Calculated properties

When the (11-20) face of CdGa₁₀O₁₆ (R3m) is calculated with r²SCAN, the surface energy per unit area is 1.43 J/m^2.